DFT-LDA run on rhombohedral ScGaF6 (R-3) finished: modulus of rigidity (Hill average) = 34.73 GPa, Young's modulus E in the Hill approximation = 72.62 GPa, highest Γ-point phonon frequency of the simulation cell = 641.4 cm⁻¹, Poisson's ratio ν_H in the Hill approximation = 0.045, longitudinal sound velocity v_l (polycrystalline) = 4.311 km/s, polycrystalline shear wave velocity = 2.975 km/s
PET-MAD-S 1.6 (machine-learned potential) run on Ge2Si2C (R3m) finished: modulus of rigidity (Hill average) = 58.36 GPa, Young's modulus E in the Hill approximation = 145.9 GPa, c11 = 166.4 GPa, c12 = 49.00 GPa, c13 = 57.45 GPa, c33 = 228.2 GPa
MACE-MPA-0 (machine-learned potential) run on rhombohedral Sn2CGe (R3m) finished: modulus of rigidity (Hill average) = 24.94 GPa, Young's modulus E in the Hill approximation = 67.20 GPa, c11 = 105.7 GPa, c12 = 52.72 GPa, c13 = 56.64 GPa, c33 = 118.2 GPa
PET-OMAD-S (machine-learned potential) run on trigonal Hf3Zr2TiC3N3 (P31m) finished: modulus of rigidity (Hill average) = 136.6 GPa, Young's modulus E in the Hill approximation = 340.0 GPa, highest Γ-point phonon frequency of the simulation cell = 709.4 cm⁻¹, energy of mixing ΔE_mix (reference states: HfZrCN and HfTiCN, both in space group P3m1) = 11.41 meV/atom
MACE-MPA-0 (machine-learned potential) run on In2AlGaO6 (R3) finished: modulus of rigidity (Hill average) = 81.33 GPa, Young's modulus E in the Hill approximation = 210.1 GPa, c11 = 320.3 GPa, c12 = 146.1 GPa, c13 = 92.01 GPa, c33 = 241.4 GPa
DFT (PBE) run on CaMgRb2F6 (Fm-3m) finished: modulus of rigidity (Hill average) = 32.28 GPa, Young's modulus E in the Hill approximation = 81.08 GPa, highest Γ-point phonon frequency of the simulation cell = 446.9 cm⁻¹, Poisson's ratio ν_H in the Hill approximation = 0.256, longitudinal sound velocity v_l (polycrystalline) = 5.210 km/s, polycrystalline shear wave velocity = 2.985 km/s
MACE-MPA-0+D3(BJ) (machine-learned potential) run on MgCd3Zn4O8 (P3m1) finished: modulus of rigidity (Hill average) = 26.66 GPa, Young's modulus E in the Hill approximation = 74.08 GPa, c11 = 146.8 GPa, c12 = 92.45 GPa, c13 = 88.53 GPa, c33 = 175.7 GPa
rigid-ion Morse (force field) run on tetragonal BaSrZrSnO6 (I-4) (remark: doubtful) finished: modulus of rigidity (Hill average) = 94.17 GPa, Young's modulus E in the Hill approximation = 235.8 GPa, highest Γ-point phonon frequency of the simulation cell = 902.9 cm⁻¹, Poisson's ratio ν_H in the Hill approximation = 0.252, longitudinal sound velocity v_l (polycrystalline) = 6.756 km/s, polycrystalline shear wave velocity = 3.889 km/s